Simulation summary

amorphous Ga-Zn-O with Ga:Zn = 1:1, Ga atom (bonded to 4 O; 3.28 Å from the defect) at interstitial H (charge -1; as H on metal; nearest metals Zn at 1.7 Å, Zn at 1.7 Å, Zn at 3.2 Å, Ga at 3.3 Å and Ga at 3.3 Å)
functional: DFT-r2SCAN
remark: not checked against measurements; a learned potential made the glass; usually not the lowest form at this charge; without the cell's charged background, about 0.2 eV higher per unit of positive charge; with the core hole its sign may differ
initial-state gallium 1s core-electron binding energy minus its mean value in the film without defects: -0.63 eV
Ga 1s binding energy shift in the initial-state approximation, relative to the same atom without the defect: -0.53 eV

reaction Ru(cymene)(chd)* → Ru(cymene)* + chd* on Ru(10-15) precovered with 5.9 CO per nm², 1.69 nm² cell, chd: 1,3-cyclohexadiene, cymene: p-cymene
functional: harmonic transition-state theory on optB88-vdW//rev-vdW-DF2
remark: the same calculation in rev-vdW-DF2 missed its lab check on clean surfaces' barriers; an adsorbate's ring lies on the surface, and has nearly left its metal; may be too fast, as any rise to the separated fragments isn't counted
log₁₀ of the forward rate constant kf (s⁻¹) at 200 °C: 6.8
log₁₀ of the forward rate constant kf (s⁻¹) at 300 °C: 8.0
log₁₀ of the forward rate constant kf (s⁻¹) at 400 °C: 8.8

O vacancy in the vicinity of the a-SiO2/a-Hf0.5Zr0.5O2 interface, 5.4 Å into the amorphous SiO2 from interface 1, total charge 0, reaction: Si-Si + H2 → Si-H + H-Si
functional: RPBE + transition-state theory with a kT/h prefactor
remark: one path at one site in one model; the products have a lower arrangement; not checked against measurements
log10(k_rev/s⁻¹) with zero-point energy correction at 125 °C: -10.2
log10(k_rev/s⁻¹) with zero-point energy correction at 400 °C: -0.5

TiAl3 (I4/mmm), interstitial He, under 1 bar of He, if no compound forms
functional: DFT-r2SCAN
remark: not checked against measurements
base-10 logarithm of the solid solubility of helium at 100 °C in atoms per matrix atom: -54.6
base-10 logarithm of the solid solubility of helium at 400 °C in atoms per matrix atom: -33.2
base-10 logarithm of the solid solubility of helium at 800 °C in atoms per matrix atom: -23.3

gas-phase ion-pair formation e⁻ + Zr(NMe2)3(OSiH3) → Zr(NMe2)2(OSiH3)⁺ + NMe2⁻ + e⁻
functional: B2GP-PLYP-D3(BJ)//ωB97X-D3(BJ)
remark: not checked against measurements
thermochemical threshold at 0 K: 8.94 eV

Ni2Si (Pnma, #62), Cu on the Si site (Cu_Si)
functional: RPBE on r²SCAN geometries
remark: not checked against measurements
heat of solution of copper (references: bulk Cu and bulk Si): 1.27 eV

the gas-phase ligand exchange Ru(acac)2(CO)2 + AlH3 → RuH(acac)(CO)2 + AlH2(acac), acac: acetylacetonate
functional: ωB97M-V//ωB97X-D3(BJ)
remark: not checked against measurements
ΔH_rxn at 298 K: -190.7 kJ mol⁻¹
Gibbs free energy change for the reaction at 100 °C and 1 bar: -205.2 kJ mol⁻¹
Gibbs free energy change for the reaction at 200 °C and 1 bar: -209.9 kJ mol⁻¹
Gibbs free energy change for the reaction at 300 °C and 1 bar: -214.6 kJ mol⁻¹
Gibbs free energy change for the reaction at 400 °C and 1 bar: -219.4 kJ mol⁻¹

rutile GeO2 (P42/mnm), Co on Ge's site, net spin 0 μB at charge -1 and 1 μB at charge -2, in a metastable form at charge -2
functional: DFT-r2SCAN
remark: a lower electronic state was found; one charge would lose its carrier to a band; this method missed its lab check
(-/2-) thermodynamic transition level above the valence band edge: 3.30 eV
(-/2-) thermodynamic transition level below the conduction band edge: -0.79 eV

germanium-doped rocksalt ZnO, dopant site fraction 2.08%, compensating cation-vacancy site fraction 2.08%, zero stress, one Zn46GeO48 special quasirandom structure (SQS)
functional: r²SCAN+rVV10
remark: this method missed its lab check
total energy relative to the wurtzite structure: 112.4 meV per formula unit

Zn single adatom on wurtzite-structure ZnO (10-10), no adsorbates
functional: HSE06//r²SCAN+rVV10
remark: the same calculation in r2SCAN+rVV10 missed its lab check on barriers
hopping barrier along the easiest diffusion direction: 0.404 eV
hopping barrier in the direction with the second-lowest diffusion barrier: 0.596 eV

unmodified platinum (111), ordered monolayer of the thiol C6H5F9S (R-SH → RS* + ½ H2, R = 1H,1H,2H,2H-perfluorohexyl)
functional: rev-vdW-DF2
remark: this kind of calculation missed its lab check
energetically most favorable coverage on a per-molecule basis (out of 2.5, 3 and 3.75): 2.50 molecules/nm²

CdTe (F-43m) with I on 3.12% of the Te sites (4.5×10²⁰ cm⁻³), periodic array of neutral dopants, at the undoped r2SCAN+rVV10 lattice, no spin-orbit coupling
functional: DFT-r2SCAN
remark: not checked against measurements
calculated energy gap of the pure host crystal: 1.208 eV

amorphous In-Ga-O with In:Ga = 1:1, O atom (bonded to 3 In and 1 Ga; 3.79 Å from the defect) at interstitial H (charge +1; as a hydroxyl; nearest metals In at 2.5 Å, In at 2.6 Å, In at 2.7 Å, Ga at 2.8 Å and Ga at 2.8 Å)
functional: HSE06 on r²SCAN geometries
remark: such values missed their lab check; a learned potential made the glass; includes a lasting rearrangement of the glass; the sign means little, as η is near 1
C_Q(¹⁷O): -2.18 MHz

hexagonal La2O3, complex of Hf on the La site and N on the O site (Hf_La–N_O), charge +1, spin 1/2, on the O site with 6 La at a mean 2.73 Å, about C1 symmetry, nucleus: O with 4 La at 2.36 to 2.48 Å, 4.88 Å from the atom with the most spin
functional: r²SCAN on HSE06 geometries
remark: this charge is never the stable one
nuclear quadrupole coupling constant of ¹⁷O: -0.64 MHz
spin-up minus spin-down electron count in the atom's Voronoi cell: 0.015 electrons

(Mg, W) co-doped layered hexagonal AlN with 12.5% Mg and 4.17% W on the cation sites, layers held flat, zero stress, one Al40Mg6W2N48 special quasirandom structure (SQS)
functional: DFT (LDA)
remark: not checked against measurements
total energy relative to the wurtzite structure: 92.7 meV per formula unit

transition state for the gas-phase ligand-exchange reaction PtF6 + BCl3 → PtClF5 + BCl2F, triplet pathway, step 2 of 2
functional: ωB97X-D3(BJ)
B–F separation for the bond created by the reaction: 1.35 angstrom
bond order (Mayer) of the B–F bond formed on going from reactants to products: 1.03

zinc-blende BP, H on the P site (H_P), -1 charge state, spin 1/2, H relaxed off-center
functional: DFT-r2SCAN
closest H···B contact distance among B atoms adjacent to H or to its site before relaxation: 1.19 angstrom
H–B bond-stretching force constant (closest B atom among the neighbours of H and of its original site): 20.4 eV/Å²
d(H–B) for the 2nd–3rd closest B neighboring H or its starting site: 2.55 angstrom
H–B bond-stretching force constant k (2nd–3rd closest B among the neighbours of H and of its original site): 0.1 eV/Å²
closest H···P contact distance among P atoms adjacent to H or to its site before relaxation: 2.55 angstrom
H–P bond-stretching force constant (closest P atom among the neighbours of H and of its original site): 1.3 eV/Å²

α-cristobalite SiO2(101) surface with 4.9 single silanol groups per nm², adsorbed product of the step O-Zr(NMe2)3* + O3 → O-Zr(NMe2)2(NMeCH2-OOOH)* (earlier: Zr(NMe2)4 binds at O-H and loses NMe2 as HNMe2), surface coverage 0.61 nm⁻²
functional: r²SCAN on r²SCAN+rVV10 geometries
remark: the product may have lower forms
adsorbate-induced VL shift vs. the surface before adsorption: -0.44 eV

amorphous In-Zn-O with In:Zn = 5:1, O atom (bonded to 3 In; to 3 In and 1 Zn without the defect; 3.74 Å from the defect) at an O vacancy (charge +2; the missing O was bonded to 1 In and 2 Zn; nearest metals In at 2.2 Å, Zn at 2.3 Å, Zn at 2.5 Å, In at 3.2 Å and In at 3.7 Å)
functional: HSE06 on r²SCAN geometries
remark: such values missed their lab check; a learned potential made the glass
C_Q(¹⁷O): 5.77 MHz

C on Ga's site with added H near the interface of Si3N4 on the polar faces of GaN, d = 0.5 Å into GaN, interface 1: Ga-polar GaN(0001)/Si3N4
functional: DFT-HSE06
remark: one site in one model
net spin moment of the cell at charge -2: 0.00 μ_B

amorphous Ga-Zn oxide (Ga:Zn = 2:1), Zn atom (neighbours O at 2.01, 2.02 and 2.26 Å; H at 1.66 Å; nearest metal Ga at 2.85 Å; 1.66 Å from the defect) at an O vacancy holding one H (charge 0; as H on metal; the missing O was bonded to 2 Ga and 2 Zn; nearest metals Zn at 1.9 Å, Ga at 2.0 Å, Zn at 2.4 Å, Ga at 2.4 Å and Zn at 3.4 Å)
functional: DFT-r2SCAN
remark: a learned potential made the glass; it may ionize in a larger cell; this form is never the stable one in HSE06
s contribution to the local spin moment in the PAW sphere: 0.007 electrons
p-orbital spin population in the atom's PAW sphere: 0.017 electrons
d contribution to the atomic spin moment inside the PAW sphere: 0.015 electrons

MgAl2O4 spinel (Fd-3m), Sb on Mg's site, in the growth that favours it most, with chemical potentials relative to the elements of 0 eV for Sb and -3.83 eV for Mg
functional: r²SCAN with HSE06 band edges
remark: an unsure finite-size correction; not checked against measurements
E_form at the VBM (q = +3): -5.64 eV

bare Pd(111), ordered monolayer of the amine C12H27N (R-NH2 → RNH2*, R = dodecyl), 4.36 molecules per nm², 2 per cell
functional: optB88-vdW on rev-vdW-DF2 geometries
remark: this kind of calculation missed its lab check; r2SCAN+rVV10's magnetism here may be an artefact; such changes were mostly too negative; noisy by about 0.05 eV
work function shift ΔΦ on coating: -2.99 eV

bare C54-TiSi2(001), Ru atom (bonded to 4 C, and to 2 Si and 2 Ti of the surface) of intact adsorbed RuCp2, coverage 0.64 per nm²
functional: r²SCAN ΔSCF on r²SCAN+rVV10 geometries
remark: its lab check passed, but had no case like this; the thin slab distorts; the surface is metastable, as it has a lower form; partly dissociated, with a bond stretched by over 18%; its calibration, in a metal, may not carry over; a bond of the surface opens; less sure for a transition metal in a compound
BE(Ru 3d5/2) relative to the Fermi edge with single-line experimental calibration: 279.25 eV

fluorinated m-HfO2(-111) slab with 18.3 F atoms per nm² of surface, C atom (bonded to 2 O and C) of intact adsorbed EtCOOH, surface coverage 0.76 nm⁻²
functional: HSE06 ΔSCF on r²SCAN+rVV10 geometries
remark: its lab check passed, but had no case like this; the surface is metastable, as it has a lower form; a bond of the surface opens; less sure, as electrons probably drifted into a level that the hole pulls down
C 1s binding energy (referenced to the vacuum level of the adsorbate-free surface, calibrated to one measured line): 296.36 eV

second transition state for Zr–O bond cleavage in the ZrO2 cluster model Zr(OH)F2-OZr(OH)3 by HF and H3O⁺ in aqueous solution, 3 further explicit waters, etchant at 1 mol/L, its parts already together, a path on which the metal first binds the new group; at this point: 2 H transfers
functional: B3LYP-D4/C-PCM
zirconium–oxygen separation along the bond to the leaving group: 2.106 angstrom
absolute value of the imaginary frequency: 395 1/cm

short-circuited metal-ferroelectric-metal capacitor with (001)-oriented Pca21 Hf0.5Zr0.5O2 and RuAl(110) electrodes, 8 cation planes thick, ordered alloy, CsCl-type RuAl strained to fit the film, abrupt single-domain model, polarization counted from cubic fluorite, with 1/2 O added and 1/2 H added for each outermost cation at its top interface
functional: PBEsol on r²SCAN+rVV10 geometries
remark: not checked against measurements; such voltages were far off in lab checks, mostly with the wrong sign
built-in voltage Vbi (top minus bottom electron barrier, D = 0): 0.08 V

GeTe (R3m), polar rhombohedral structure, in compression along [2-1-10], other stresses relaxed
functional: DFT-r2SCAN
remark: not checked against measurements; approximate; only a few wavevectors were tested
σ_true at first loss of stability (by phonon softening): 8.43 GPa
engineering compression strain at which the crystal first becomes unstable: 12.9 %

amorphous Ga-Zn oxide (Ga:Zn = 5:1), O atom (bonded to 3 Ga; 2.85 Å from the defect) at an O vacancy holding one H (charge +1; as H on metal; the missing O was bonded to 3 Ga; nearest metals Ga at 1.7 Å, Ga at 2.7 Å, Ga at 2.8 Å, Ga at 3.1 Å and Ga at 3.4 Å)
functional: LAK on r²SCAN geometries
remark: such values missed their lab check; a learned potential made the glass
C_Q(¹⁷O): 6.06 MHz

bare rutile SnO2(110), ligand transfer O* + Hacnac → O-H* + acnac* (acnac = 4-iminopent-2-en-2-olate), which hands acnac to a top Sn atom (originally bonded to 5 O), 1.29 nm² cell
functional: r²SCAN+rVV10
remark: not checked against measurements; sensitive to the slab's thickness
energy of adsorption before the reaction step (negative if bound): -2.78 eV
energy of the product relative to the separated reactants: -3.03 eV

amorphous Ga-Zn-O with Ga:Zn = 1:2, O atom (bonded to 4 Zn; 3.64 Å from the defect) at an O vacancy holding one H (charge +1; as H on metal; the missing O was bonded to 1 Ga and 3 Zn; nearest metals Ga at 1.7 Å, Zn at 2.2 Å, Zn at 2.3 Å, Zn at 2.6 Å and Zn at 3.4 Å)
functional: DFT-r2SCAN
remark: such values missed their lab check; a learned potential made the glass
C_Q(¹⁷O): 2.39 MHz
quadrupolar asymmetry: 0.61

W-site-doped 2H-WSe2 (P63/mmc) with an atomic ratio Zr/(W + Zr) of 4.17% (6.7×10²⁰ cm⁻³), ordered uncharged dopants in a bulk layered crystal, r2SCAN+rVV10-optimized lattice of the undoped material, spin-orbit effects ignored
functional: LAK on r²SCAN+rVV10 geometries
remark: the same calculation in HSE06 missed its lab check
hole optical effective mass along c from the rigid bands of the pristine host at equal carrier density: 1.21 m_0
optical mass m*_opt normal to c (undoped host, rigid bands, same hole concentration): 0.726 m_0